Simulation summary

Formula; Case; Method; Remark; Energy of the 0/-1 transition level relative to the valence-band edge of Si₀.₂₅Ge₀.₇₅ [eV]
Ge dangling bond with two Ge and one Si back-bond near the SiO₂/Si₀.₂₅Ge₀.₇₅(001) interface, the Si₀.₂₅Ge₀.₇₅ relaxed; Si₀.₂₅Ge₀.₇₅ side of interface 2, d = 0.5 Å; r2SCAN; "one site in one model; the same calculation in HSE06 failed its lab check on Si and SiC"; 0.14